First-principles data

According to optB86b-vdW, In2Al2PSb3 (space group Pm) has a computed gap between filled and empty levels of 0.028 eV.

According to HSE06, a (001) slab of tetragonal Ta-Rh compound TaRh<sub>2</sub> (space group #141) (slab thickness = 12.0 Å) (remark: doubtful: it includes the strain energy of another functional's geometry) has a surface energy of 2.83 J/m2.

According to PBEsol, MgCd2ZnSe4 (space group Pm) has a computed widest gap near the Fermi level of 1.019 eV and a computed gap between filled and empty levels of 1.019 eV.

At the vdW-DF2 level, I substituting for Te (site 1 of 7) in W4STe7 (space group P3m1) (1 in 28) (remark: doubtful: it includes the strain energy of another functional's geometry) shows a substitution energy of 0.70 eV.